Relaxed structures from a DFT study of an O vacancy near the interface of HfO2/SiO2 on Si(001) (model 2)

They can include metastable forms and reference structures, such as a clean host or a free molecule. Learned potentials proposed many of the starting structures, and made any amorphous part.

A periodic cell (H4Hf33O129Si122, charge +2), relaxed in r2SCAN:
288
Lattice="10.8885 0 0 0 10.8885 0 -0.2638 -0.329 39.0348" pbc="T T T"
O 7.94 7.988 0.17
O 2.732 8.067 0.221
O 2.644 2.574 0.309
Si 7.334 1.629 0.634
Si 1.63 6.908 0.588
Si 9.01 9.176 0.552
Si 8.958 3.435 0.717
Si 6.833 6.89 0.689
Si 3.832 9.19 0.726
Si 1.555 1.436 0.751
Si 3.732 3.707 0.761
Si 10.761 8.028 1.733
Si 5.442 2.525 1.839
Si 8.017 5.237 1.904
Si 10.755 2.538 1.966
Si 2.608 5.311 2.034
Si 2.657 10.725 2.028
Si 8.077 10.758 2.029
Si 5.352 8.038 2.076
Si 9.451 6.634 3.196
Si 4.078 1.202 3.302
Si 1.202 3.947 3.333
Si 6.679 3.912 3.312
Si 1.207 9.337 3.257
Si 9.503 1.142 3.385
Si 4.007 6.622 3.386
Si 6.687 9.433 3.393
Si 2.649 2.57 4.625
Si 8.099 7.997 4.622
Si 8.079 2.545 4.653
Si 5.347 5.244 4.717
Si 10.753 5.31 4.674
Si 2.59 7.999 4.651
Si 10.826 10.669 4.722
Si 5.334 10.751 4.755
Si 1.313 1.184 6.011
Si 9.415 3.916 6.027
Si 1.254 6.641 6.031
Si 6.733 6.633 6.01
Si 3.949 9.351 6.041
Si 6.729 1.214 6.06
Si 3.975 3.902 6.062
Si 9.434 9.327 6.054
Si 10.812 2.542 7.354
Si 5.365 2.56 7.417
Si 2.61 5.281 7.396
Si 8.064 5.273 7.393
Si 5.34 7.977 7.367
Si 10.798 7.978 7.412
Si 2.622 10.715 7.413
Si 8.069 10.71 7.398
Si 4.006 1.176 8.746
Si 9.447 1.191 8.736
Si 1.26 3.903 8.743
Si 6.702 9.327 8.738
Si 6.72 3.93 8.785
Si 3.981 6.634 8.765
Si 9.43 6.614 8.756
Si 1.258 9.347 8.775
Si 2.648 2.549 10.077
Si 8.125 2.575 10.121
Si 10.77 5.242 10.109
Si 5.338 5.277 10.136
Si 2.628 7.999 10.148
Si 8.066 7.969 10.106
Si 5.35 10.687 10.091
Si 10.748 10.681 10.11
Si 1.258 1.175 11.372
Si 6.752 1.157 11.39
Si 3.999 3.882 11.481
Si 1.219 6.607 11.457
Si 6.722 6.625 11.493
Si 9.389 9.319 11.507
Si 4.01 9.366 11.511
Si 9.463 3.927 11.562
Si 0.011 2.505 12.818
Si 5.427 2.479 12.762
Si 2.589 5.253 12.792
Si 8.026 10.72 12.839
Si 2.575 10.758 12.773
Si 8.03 5.273 12.924
Si 10.731 7.926 12.862
Si 5.418 8.022 12.865
Si 3.958 1.237 14.107
Si 9.486 1.154 14.117
Si 4.006 6.606 14.082
Si 1.247 9.341 14.106
Si 1.357 3.839 14.249
Si 6.709 3.79 14.244
Si 6.66 9.46 14.33
Si 9.329 6.666 14.356
Si 4.949 4.885 15.327
Si 2.814 8.149 15.348
Si 3.382 3.105 15.44
Si 10.5 4.897 15.385
Si 8.356 2.62 15.533
Si 4.87 10.517 15.546
Si 10.637 10.515 15.455
Si 8.278 8.435 15.699
O 9.398 3.817 15.928
O 3.864 9.274 15.928
O 9.514 9.453 16.057
H 0.395 0.265 16.638
O 2.119 7.409 16.635
H 5.247 5.239 16.748
O 0.353 5.332 16.76
O 8.03 1.834 16.945
O 5.063 0.357 17.018
O 3.807 2.695 17.021
O 7.578 8.268 17.217
Si 1.167 6.464 17.491
Si 4.651 1.651 17.909
O 0.042 7.417 18.181
Si 7.599 1.403 18.435
O 6.082 2.004 18.649
O 2.07 5.606 18.551
Si 7.572 9.041 18.632
O 7.598 10.65 18.574
O 3.894 7.37 19.122
O 3.582 1.449 19.163
O 4.143 9.901 19.443
O 8.832 8.465 19.538
O 8.653 1.98 19.553
Si 10.356 7.865 19.589
O 6.326 8.489 19.563
Si 3.047 6.116 19.698
Si 4.752 8.49 19.901
Si 3.636 0.296 20.247
O 4.125 5.066 20.255
O 0.544 8.749 20.355
O 10.016 6.528 20.523
O 10.525 3.691 20.627
O 6.727 5.758 20.72
Si 9.661 2.297 20.79
O 2.026 6.51 20.939
O 2.24 -0.173 21.001
O 10.72 1.037 21.01
Si 5.383 5.052 21.26
O 4.581 0.665 21.5
Hf 8.225 6.716 21.532
O 4.252 8.32 21.468
O 5.577 3.508 21.681
Hf 1.985 8.454 21.698
Hf 0.236 5.204 21.783
Si 1.011 0.473 21.945
O 6.988 10.468 21.887
O 8.808 2.365 22.191
O 9.055 8.66 22.331
Si 5.633 0.204 22.586
O 6.781 7.881 22.629
O 9.097 5.412 22.661
O 0.699 9.948 22.748
O 5.05 5.694 22.793
Si 7.616 9.284 22.797
O 1.605 1.554 22.956
O 0.574 7.247 22.959
O -0.031 3.813 23.2
O 2.095 4.936 23.167
O 6.005 1.478 23.546
O 2.892 8.13 23.537
Hf 5.359 3.571 23.6
Hf 4.902 7.71 23.624
O 5.268 9.954 23.722
Hf 9.059 3.329 23.867
Hf 10.383 8.725 23.946
Hf 1.611 3.139 24.161
O 7.156 4.001 24.28
O 7.885 9.841 24.309
O 3.692 2.809 24.393
Hf 2.012 6.478 24.45
O 8.935 7.569 24.972
O 3.872 6.543 25.191
Hf 6.595 0.418 25.306
O 8.241 1.852 25.25
O -0.092 2.372 25.282
O 6.155 7.593 25.339
O 10.689 10.132 25.403
O 0.681 5.215 25.452
O 0.655 7.737 25.54
O 5.245 4.415 25.949
O 9.119 4.432 25.888
Hf 10.008 6.274 26.137
O 2.066 3.382 26.195
Hf 9.766 0.848 26.289
O 5.835 1.984 26.279
Hf 7.203 3.634 26.376
Hf 7.68 8.622 26.357
Hf 3.934 2.827 26.502
O 5.65 10.008 26.533
Hf 5.282 6.336 26.743
O 8.102 10.593 26.68
Hf 0.248 3.669 27.073
Hf 0.739 9.153 27.101
O 3.296 1.041 27.257
O 2.737 8.897 27.262
O 9.518 8.021 27.375
O 6.981 5.311 27.501
O 9.756 2.305 27.729
O 0.014 -0.021 27.876
O 10.561 5.512 27.942
Hf 4.191 10.196 27.886
O 6.689 7.829 27.953
O 3.884 6.295 28.16
O 7.354 2.912 28.323
O 1.185 2.594 28.544
O 3.881 3.436 28.454
O 0.846 7.972 28.736
O 4.973 0.685 29.207
Hf 2.889 1.711 29.288
Hf 9.899 7.234 29.339
Hf 2.814 7.7 29.257
O 4.63 8.711 29.385
O 2.553 10.456 29.393
O 8.535 0.625 29.534
Hf 10.502 1.323 29.455
Hf 7.193 4.561 29.516
Hf 6.694 1.501 29.618
O 8.742 5.693 29.87
O 5.825 5.972 29.974
Hf 6.387 7.916 29.971
Hf 4.08 4.651 30.112
O 8.454 8.488 30.087
O 5.718 3.194 30.305
O 2.683 5.997 30.434
O 1.388 1.301 30.592
O 10.508 10.448 30.776
O 2.939 3.153 30.941
O 10.437 2.895 31.029
O -0.123 6.566 31.004
O 2.112 8.303 31.121
O 7.904 3.846 31.31
Hf 1.685 10.257 31.29
Hf 8.535 10.365 31.303
O 7.16 1.197 31.542
O 6.666 9.375 31.523
Hf 9.727 4.819 31.576
O 3.451 -0.224 32.028
Hf 1.296 2.737 32.09
O 4.996 4.728 32.153
Hf 1.605 6.617 32.245
Hf 6.272 2.929 32.413
O 0.823 4.662 32.445
O 5.542 7.417 32.351
O 1.109 0.717 32.965
Si 6.202 8.799 33.005
O 4.931 1.641 33.056
Si 4.847 6.069 33.091
O 8.871 10.448 33.242
Si 4.255 0.22 33.346
O 9.003 5.436 33.26
O 3.294 6.374 33.26
O 0.673 7.75 33.547
O 5.24 9.862 33.726
O 7.459 8.479 33.972
O 6.728 3.504 34.196
O 1.546 2.649 34.371
O 5.723 5.929 34.416
Si 1.673 0.95 34.477
O 3.185 0.427 34.572
Si 8.556 9.576 34.584
Si 9.274 5.233 34.844
O 10.182 3.878 34.973
Si 0.112 7.743 35.064
Si 6.465 4.718 35.222
O 9.941 8.967 35.169
O 10.128 6.441 35.425
Si 0.78 3.616 35.55
O 0.788 0.408 35.679
O 1.629 4.948 35.737
O 7.927 5.179 35.72
O 7.841 10.344 35.816
O 1.391 7.607 36.068
O 5.485 4.371 36.431
Si 1.936 6.215 36.751
O 0.686 2.689 36.856
O 3.549 6.214 36.919
Si 0.192 1.141 37.024
O 9.482 1.063 37.004
Si 8.315 -0.036 37.296
Si 4.672 5.214 37.557
O 7.097 0.679 38.098
O 1.114 5.925 38.12
O 8.98 9.64 38.153
O 0.787 0.473 38.344
H 9.073 3.478 38.36
O 3.926 4.084 38.403
O 5.749 6.062 38.394
H 4.2 9.453 38.551

A periodic cell (H4Hf33O129Si122, charge +1, net moment 1 μB), relaxed in r2SCAN:
288
Lattice="10.8885 0 0 0 10.8885 0 -0.2638 -0.329 39.0348" pbc="T T T"
O 7.94 7.986 0.169
O 2.731 8.063 0.224
O 2.65 2.575 0.318
Si 9.012 9.175 0.54
Si 7.34 1.627 0.623
Si 1.636 6.894 0.578
Si 1.56 1.429 0.729
Si 8.961 3.436 0.707
Si 6.831 6.883 0.669
Si 3.832 9.186 0.719
Si 3.736 3.709 0.767
Si 10.765 8.023 1.72
Si 5.449 2.523 1.836
Si 8.017 5.237 1.895
Si 10.759 2.534 1.95
Si 2.611 5.31 2.041
Si 2.66 10.725 2.02
Si 8.082 10.758 2.023
Si 5.355 8.034 2.065
Si 9.452 6.636 3.188
Si 1.209 9.337 3.248
Si 4.081 1.203 3.296
Si 1.2 3.944 3.328
Si 6.682 3.915 3.308
Si 9.507 1.145 3.377
Si 4.011 6.626 3.385
Si 6.689 9.434 3.384
Si 2.653 2.573 4.621
Si 8.085 2.551 4.649
Si 2.594 8.005 4.648
Si 8.103 8.002 4.616
Si 5.353 5.249 4.715
Si 10.754 5.313 4.667
Si 10.831 10.674 4.715
Si 5.338 10.754 4.749
Si 1.316 1.19 6.008
Si 9.419 3.924 6.026
Si 1.256 6.647 6.026
Si 6.737 6.641 6.008
Si 9.438 9.335 6.048
Si 3.952 9.358 6.039
Si 6.732 1.221 6.055
Si 3.978 3.909 6.058
Si 5.37 2.569 7.414
Si 10.818 2.552 7.353
Si 2.616 5.291 7.394
Si 8.07 5.284 7.393
Si 5.345 7.987 7.366
Si 10.802 7.987 7.409
Si 2.627 10.725 7.412
Si 8.075 10.72 7.395
Si 4.011 1.189 8.746
Si 9.451 1.204 8.735
Si 1.265 3.915 8.742
Si 6.707 9.34 8.737
Si 6.724 3.942 8.783
Si 3.986 6.646 8.765
Si 9.434 6.628 8.757
Si 1.262 9.358 8.773
Si 2.655 2.565 10.079
Si 8.131 2.591 10.121
Si 5.347 5.293 10.138
Si 10.777 5.259 10.109
Si 2.634 8.014 10.148
Si 8.071 7.986 10.11
Si 5.356 10.702 10.092
Si 10.754 10.696 10.109
Si 1.262 1.191 11.372
Si 6.757 1.176 11.391
Si 4.007 3.901 11.484
Si 1.224 6.626 11.46
Si 6.727 6.644 11.501
Si 9.394 9.339 11.511
Si 4.016 9.381 11.511
Si 9.468 3.946 11.563
Si 0.017 2.526 12.816
Si 5.436 2.5 12.767
Si 2.597 5.275 12.794
Si 8.032 10.744 12.844
Si 2.583 10.778 12.773
Si 8.043 5.297 12.933
Si 10.737 7.947 12.867
Si 5.42 8.042 12.875
Si 9.489 1.184 14.123
Si 3.964 1.259 14.108
Si 4.005 6.629 14.096
Si 1.256 9.363 14.107
Si 6.719 3.815 14.249
Si 1.364 3.859 14.245
Si 6.663 9.488 14.334
Si 9.34 6.693 14.371
Si 4.954 4.903 15.332
Si 3.383 3.124 15.444
Si 10.527 4.93 15.398
Si 2.812 8.173 15.368
Si 8.37 2.657 15.546
Si 10.647 10.543 15.453
Si 4.873 10.547 15.558
Si 8.28 8.468 15.708
O 9.415 3.854 15.928
O 3.869 9.299 15.927
O 9.524 9.48 16.046
H 0.409 0.293 16.631
O 2.108 7.452 16.654
O 0.414 5.344 16.756
H 5.254 5.255 16.751
O 5.051 0.397 17.02
O 8.043 1.881 16.953
O 3.789 2.717 17.021
O 7.567 8.318 17.207
Si 1.182 6.488 17.529
Si 4.646 1.688 17.925
O 0.03 7.4 18.21
Si 7.601 1.456 18.45
O 6.082 2.064 18.632
O 2.104 5.653 18.582
Si 7.581 9.093 18.632
O 7.571 10.706 18.551
O 3.879 7.457 19.145
O 3.593 1.498 19.184
O 8.885 8.588 19.478
O 4.203 9.976 19.475
O 8.646 2.035 19.564
Si 10.356 7.911 19.613
O 6.343 8.515 19.552
Si 3.057 6.196 19.743
Si 4.775 8.547 19.933
Si 3.648 0.349 20.282
O 4.158 5.164 20.285
O 0.579 8.781 20.341
O 10.494 3.79 20.61
O 9.989 6.593 20.565
Si 9.656 2.385 20.808
O 6.769 5.808 20.776
O 2.236 -0.122 20.993
O 10.731 1.133 21.003
O 2.023 6.573 20.972
Si 5.411 5.116 21.299
O 4.283 8.371 21.496
O 4.567 0.717 21.551
O 5.577 3.566 21.694
Hf 8.261 6.729 21.663
Hf 0.255 5.258 21.82
Hf 1.962 8.525 21.756
O 6.98 10.488 21.769
Si 1.013 0.546 21.941
O 8.803 2.442 22.205
O 9.114 8.661 22.263
Si 5.692 0.249 22.565
O 6.834 7.966 22.674
Si 7.707 9.369 22.702
O 0.677 10.025 22.73
O 9.171 5.455 22.785
O 5.084 5.757 22.825
O 1.641 1.607 22.944
O 0.573 7.365 23.022
O 0.008 3.786 23.132
O 2.078 5.03 23.177
O 6.104 1.522 23.502
Hf 5.4 3.56 23.625
Hf 4.927 7.73 23.64
O 2.926 8.211 23.577
O 5.404 10.019 23.746
Hf 9.119 3.357 23.917
Hf 10.362 8.863 24.043
Hf 1.641 3.202 24.148
O 8.144 10.054 24.109
O 3.708 2.777 24.343
O 7.196 4.015 24.292
Hf 1.975 6.566 24.499
O 8.957 7.718 25.021
Hf 6.715 0.402 25.247
O -0.097 2.433 25.243
O 3.842 6.545 25.199
O 8.283 1.877 25.278
O 6.15 7.539 25.341
O 0.678 5.25 25.427
O 0.07 10.266 25.425
O 0.662 7.846 25.668
O 5.218 4.358 25.91
O 9.112 4.494 25.93
O 5.872 1.94 26.222
O 2.087 3.359 26.171
Hf 9.985 6.338 26.168
Hf 9.824 0.852 26.285
Hf 3.938 2.681 26.448
Hf 7.189 3.628 26.387
Hf 7.526 8.559 26.488
O 5.766 10.032 26.51
O 8.231 10.491 26.58
Hf 5.187 6.284 26.771
Hf 0.269 3.709 27.058
Hf 1.168 9.41 27.124
O 3.337 0.864 27.203
O 3.06 8.718 27.276
O 6.884 5.275 27.53
O 9.011 7.599 27.517
O 9.761 2.331 27.701
O 0.044 0.021 27.888
O -0.184 5.543 27.931
O 6.294 7.823 27.954
Hf 4.453 10.051 28.058
O 3.828 6.124 28.24
O 7.323 2.857 28.312
O 3.871 3.336 28.372
O 1.172 2.614 28.512
O 0.775 8.062 28.544
Hf 2.862 1.643 29.192
O 2.406 10.281 29.222
O 4.776 0.741 29.322
Hf 9.913 7.182 29.333
Hf 2.746 7.621 29.255
Hf 10.481 1.347 29.436
O 8.564 0.649 29.524
Hf 7.182 4.51 29.524
Hf 6.653 1.387 29.558
O 4.467 8.614 29.643
O 8.823 5.543 29.799
Hf 4.071 4.618 30.01
O 5.843 5.936 29.999
Hf 6.326 7.931 30.044
O 8.426 8.401 30.108
O 5.688 3.153 30.266
O 1.399 1.23 30.531
O 2.672 5.941 30.48
O 10.47 10.408 30.765
O 2.917 3.115 30.853
O 10.447 2.855 31.013
O -0.153 6.486 31.019
O 1.92 8.221 31.062
Hf 1.61 10.185 31.214
Hf 8.488 10.311 31.239
O 7.861 3.823 31.357
O 7.101 1.144 31.479
Hf 9.705 4.751 31.574
O 6.668 9.311 31.622
Hf 1.326 2.694 32.032
O 3.377 10.492 32.014
O 4.933 4.67 32.134
Hf 1.573 6.538 32.248
Hf 6.19 2.863 32.352
O 5.523 7.358 32.387
O 0.815 4.591 32.457
O 1.083 0.699 32.92
O 4.842 1.543 32.962
Si 4.805 6.001 33.079
Si 6.175 8.728 33.073
O 8.832 10.364 33.202
Si 4.192 0.119 33.3
O 9.007 5.414 33.268
O 3.263 6.343 33.282
O 0.621 7.647 33.568
O 5.188 9.795 33.758
O 7.413 8.427 34.071
O 6.632 3.396 34.17
Si 1.642 0.913 34.432
O 1.558 2.612 34.353
O 5.682 5.84 34.41
O 3.138 0.356 34.541
Si 8.541 9.541 34.571
Si 9.256 5.183 34.842
O 10.186 3.84 34.972
Si 0.065 7.681 35.076
Si 6.427 4.621 35.188
O 9.918 8.926 35.176
Si 0.792 3.582 35.517
O 10.072 6.394 35.487
O 0.746 0.391 35.646
O 1.632 4.92 35.726
O 7.896 5.06 35.692
O 7.867 10.366 35.801
O 1.353 7.57 36.082
O 5.472 4.318 36.44
Si 1.929 6.184 36.735
O 0.713 2.67 36.842
O 3.545 6.197 36.911
Si 0.202 1.131 37.001
O 9.49 1.076 37.044
Si 8.323 -0.032 37.282
Si 4.675 5.2 37.538
O 7.099 0.672 38.095
O 1.133 5.89 38.125
O 8.978 9.639 38.148
O 0.816 0.462 38.322
H 9.076 3.49 38.354
O 3.929 4.097 38.423
O 5.753 6.057 38.374
H 4.199 9.45 38.545

A periodic cell (H4Hf33O129Si122), relaxed in r2SCAN:
288
Lattice="10.8885 0 0 0 10.8885 0 -0.2638 -0.329 39.0348" pbc="T T T"
O 7.944 7.99 0.178
O 2.736 8.07 0.235
O 2.658 2.58 0.332
Si 9.016 9.181 0.536
Si 7.347 1.631 0.616
Si 1.646 6.895 0.572
Si 1.566 1.429 0.719
Si 8.965 3.443 0.701
Si 6.832 6.885 0.66
Si 3.838 9.193 0.719
Si 3.74 3.717 0.775
Si 10.771 8.027 1.714
Si 5.457 2.529 1.835
Si 10.763 2.539 1.942
Si 8.02 5.242 1.892
Si 2.614 5.317 2.048
Si 2.665 10.732 2.02
Si 8.088 10.764 2.021
Si 5.362 8.038 2.064
Si 9.456 6.644 3.183
Si 1.212 9.343 3.245
Si 4.085 1.21 3.295
Si 1.201 3.948 3.326
Si 6.687 3.922 3.307
Si 9.511 1.154 3.373
Si 4.016 6.635 3.386
Si 6.694 9.441 3.382
Si 2.657 2.581 4.62
Si 8.091 2.559 4.648
Si 2.598 8.015 4.648
Si 8.108 8.01 4.614
Si 5.359 5.258 4.714
Si 10.757 5.32 4.665
Si 10.836 10.683 4.711
Si 5.343 10.761 4.748
Si 1.32 1.199 6.007
Si 9.422 3.934 6.027
Si 1.259 6.655 6.024
Si 6.742 6.651 6.007
Si 9.442 9.345 6.046
Si 3.956 9.368 6.039
Si 6.736 1.23 6.053
Si 3.981 3.919 6.057
Si 5.375 2.58 7.413
Si 10.823 2.562 7.352
Si 2.621 5.302 7.393
Si 8.074 5.295 7.393
Si 5.35 7.998 7.366
Si 10.805 7.997 7.407
Si 2.631 10.736 7.412
Si 8.079 10.731 7.394
Si 4.015 1.201 8.746
Si 9.455 1.216 8.734
Si 1.269 3.928 8.742
Si 6.711 9.352 8.737
Si 6.728 3.955 8.783
Si 9.437 6.641 8.758
Si 3.99 6.657 8.765
Si 1.265 9.369 8.771
Si 2.66 2.579 10.079
Si 8.136 2.604 10.12
Si 5.352 5.306 10.139
Si 10.782 5.272 10.109
Si 2.638 8.026 10.147
Si 8.075 8 10.112
Si 5.362 10.715 10.092
Si 10.758 10.708 10.108
Si 1.266 1.204 11.369
Si 6.761 1.191 11.391
Si 4.012 3.916 11.485
Si 1.228 6.64 11.46
Si 6.73 6.658 11.505
Si 4.02 9.394 11.511
Si 9.398 9.354 11.513
Si 9.472 3.961 11.563
Si 2.589 -0.095 12.77
Si 0.021 2.54 12.814
Si 5.442 2.516 12.767
Si 2.602 5.29 12.794
Si 8.035 10.761 12.845
Si 8.051 5.314 12.936
Si 10.741 7.962 12.868
Si 5.421 8.056 12.879
Si 9.492 1.204 14.123
Si 3.969 1.274 14.105
Si 4.003 6.645 14.104
Si 1.262 9.381 14.103
Si 1.369 3.872 14.241
Si 6.724 3.832 14.25
Si 6.666 9.506 14.334
Si 9.347 6.711 14.376
Si 4.957 4.918 15.332
Si 3.386 3.138 15.444
Si 10.541 4.949 15.401
Si 2.807 8.19 15.379
Si 10.653 10.561 15.449
Si 8.376 2.678 15.552
Si 4.874 10.566 15.562
Si 8.281 8.488 15.711
O 9.423 3.877 15.921
O 3.871 9.316 15.92
O 9.532 9.496 16.031
H 0.417 0.312 16.624
H 5.259 5.269 16.75
O 0.45 5.35 16.744
O 2.085 7.486 16.656
O 5.046 0.423 17.013
O 8.049 1.905 16.952
O 3.786 2.732 17.016
O 7.561 8.345 17.196
Si 1.19 6.498 17.548
Si 4.645 1.71 17.933
O 0.019 7.374 18.23
O 7.556 -0.156 18.527
Si 7.606 1.482 18.457
O 6.085 2.097 18.616
O 2.142 5.67 18.572
Si 7.583 9.12 18.631
O 3.875 7.501 19.129
O 3.597 1.525 19.187
O 8.912 8.65 19.434
O 6.346 8.532 19.534
O 4.224 10.016 19.463
O 8.649 2.058 19.562
Si 10.35 7.926 19.63
Si 3.074 6.233 19.749
Si 4.777 8.58 19.93
Si 3.648 0.371 20.288
O 4.192 5.22 20.283
O 0.589 8.798 20.324
O 10.474 3.841 20.589
O 9.962 6.622 20.587
Si 9.653 2.432 20.819
O 6.798 5.822 20.814
O 2.23 -0.093 20.975
O 10.735 1.183 21.006
O 2.024 6.6 20.96
Si 5.423 5.152 21.329
O 4.286 8.405 21.486
O 4.568 0.731 21.555
O 5.557 3.598 21.709
Hf 8.274 6.731 21.745
O 6.976 10.488 21.726
Hf 0.265 5.278 21.845
Hf 1.953 8.55 21.771
Si 1.014 0.58 21.941
O 8.786 2.489 22.2
O 9.131 8.664 22.235
Si 5.711 0.257 22.551
O 6.855 8.001 22.698
Si 7.742 9.403 22.674
O 0.671 10.057 22.717
O 5.091 5.804 22.837
O 1.665 1.623 22.941
O 9.223 5.475 22.856
O 0.578 7.408 23.017
O 0.024 3.747 23.081
O 2.06 5.067 23.164
O 6.14 1.531 23.471
Hf 5.418 3.534 23.648
O 2.936 8.246 23.576
Hf 4.939 7.752 23.663
O 5.44 10.037 23.743
Hf 9.143 3.375 23.938
O 8.231 10.148 24.028
Hf 1.651 3.232 24.143
Hf 10.366 8.921 24.081
O 3.7 2.773 24.321
O 7.217 4.028 24.279
Hf 1.961 6.608 24.508
O 8.953 7.79 25.04
Hf 6.751 0.406 25.236
O -0.085 2.461 25.237
O 3.829 6.567 25.194
O 8.302 1.896 25.281
O 6.15 7.546 25.348
O 0.647 5.273 25.38
O 0.133 10.309 25.439
O 0.664 7.877 25.665
O 5.216 4.362 25.872
O 9.106 4.523 25.934
O 5.862 1.955 26.139
O 2.098 3.419 26.156
Hf 9.969 6.377 26.155
Hf 9.847 0.868 26.291
Hf 3.924 2.653 26.433
Hf 7.18 3.64 26.388
O 5.788 10.057 26.506
O 8.267 10.481 26.533
Hf 7.468 8.569 26.559
Hf 5.148 6.273 26.779
Hf 0.272 3.742 27.051
O 3.271 0.87 27.166
Hf 1.259 9.479 27.18
O 3.112 8.654 27.319
O 6.857 5.273 27.53
O 8.925 7.531 27.542
O 9.76 2.361 27.691
O 0.067 0.064 27.898
O -0.148 5.585 27.903
O 6.154 7.814 27.933
O 3.79 6.065 28.243
Hf 4.571 9.96 28.158
O 7.271 2.828 28.284
O 3.88 3.318 28.346
O 1.163 2.67 28.513
O 0.746 8.095 28.526
Hf 2.851 1.634 29.137
Hf 2.726 7.584 29.249
O 2.382 10.238 29.181
O 4.727 0.753 29.294
Hf 9.919 7.149 29.324
Hf 10.479 1.379 29.438
O 8.589 0.701 29.54
Hf 6.64 1.317 29.541
Hf 7.163 4.488 29.523
O 4.408 8.549 29.737
O 8.855 5.464 29.763
Hf 4.081 4.613 29.991
O 5.847 5.928 29.985
Hf 6.336 8.003 30.049
O 8.452 8.369 30.114
O 5.669 3.133 30.266
O 1.412 1.22 30.506
O 2.673 5.921 30.504
O 2.915 3.111 30.831
O 10.463 10.412 30.764
O 10.455 2.85 31.018
O -0.175 6.452 31.024
O 1.855 8.197 31.049
Hf 1.59 10.166 31.179
Hf 8.464 10.287 31.192
O 7.839 3.814 31.376
O 7.059 1.111 31.474
Hf 9.688 4.722 31.573
O 6.704 9.244 31.695
Hf 1.348 2.689 32.01
O 3.348 10.431 32.029
O 4.918 4.655 32.144
Hf 1.559 6.514 32.24
Hf 6.161 2.83 32.327
O 0.806 4.57 32.471
O 5.473 7.342 32.47
O 1.08 0.705 32.907
O 4.789 1.524 32.949
Si 4.768 5.968 33.106
Si 6.163 8.691 33.128
O 8.823 10.32 33.184
Si 4.17 0.088 33.296
O 9.005 5.399 33.281
O 3.221 6.29 33.321
O 0.597 7.607 33.579
O 5.187 9.793 33.782
O 6.606 3.342 34.172
O 7.39 8.405 34.151
Si 1.633 0.902 34.417
O 1.571 2.601 34.364
O 5.636 5.783 34.447
O 3.118 0.323 34.548
Si 8.538 9.527 34.562
Si 9.248 5.161 34.848
O 10.187 3.822 34.992
Si 0.044 7.656 35.079
Si 6.415 4.566 35.184
O 9.908 8.908 35.195
Si 0.8 3.568 35.511
O 10.054 6.371 35.519
O 0.723 0.392 35.635
O 1.638 4.906 35.734
O 7.884 5.012 35.692
O 7.892 10.391 35.795
O 1.339 7.557 36.092
O 5.486 4.276 36.472
Si 1.932 6.175 36.724
O 0.73 2.668 36.851
O 3.549 6.191 36.91
Si 0.212 1.133 36.994
O 9.5 1.092 37.088
Si 8.334 -0.023 37.274
Si 4.682 5.193 37.527
O 7.103 0.671 38.098
O 1.151 5.882 38.132
O 8.98 9.645 38.152
O 0.838 0.458 38.315
H 9.081 3.507 38.353
O 3.93 4.116 38.444
O 5.754 6.063 38.372
H 4.206 9.458 38.547
